First-principles data

With PET-OMat-S (machine-learned potential), we obtain for Hf3ScTi4Si8 [Pm] a formation energy of -0.77 eV per atom. Calculations on FeSe [P4/nmm] with MACE-MPA-0 (machine-learned potential) (remark: doubtful: it includes the strain energy of another functional's geometry) yield a formation energy of -0.26 eV per atom. Experimentally, FeSe (P4/nmm) has a formation enthalpy of -69 kJ/mol (298 K). With PET-OMat-S (machine-learned potential), we obtain for HfWN2 [P-6m2] a formation energy of -0.93 eV per atom. With GGA-PBEsol, we obtain for In6GaAlAs8 [Pm] a formation energy of -0.21 eV per atom. With GGA-PBE, we obtain for SnSi2Ge3 [I-4m2] a formation energy of 0.07 eV per atom. Calculations on SmPtGa3 [I-4m2] with SevenNet-l3i5 (machine-learned potential) (remark: not the ground state) yield a formation energy of -0.72 eV per atom. With SCAN, we obtain for NaFeO2 [P41212] (started as P212121) (remark: not the ground state; doubtful: it includes the strain energy of another functional's geometry) a formation energy of -1.75 eV per atom. Experiment gives Na2Fe2O4 (phase not stated) a formation enthalpy of -1330.5 kJ/mol (298 K). With SCAN, we obtain for Ba2ZrTiO6 [P4/mmm] (remark: doubtful: it includes the strain energy of another functional's geometry) a formation energy of -3.58 eV per atom. With rVV10, we obtain for ordered W0.75Mo0.25Se2 [P-6m2] a formation energy of -0.49 eV per atom. With r²SCAN, we obtain for ordered Ta0.5Nb0.5N [Pmm2] (Pmm2-ordered, unlike-pair fraction 17%) (remark: doubtful: it includes the strain energy of another functional's geometry) a formation energy of -1.37 eV per atom. With GGA-PBE, we obtain for NbZrSi2O8 [I-4m2] a formation energy of -2.82 eV per atom. With GGA-PBE, we obtain for Hg6TeS2Se3 [Cm] (remark: doubtful) a formation energy of -0.06 eV per atom.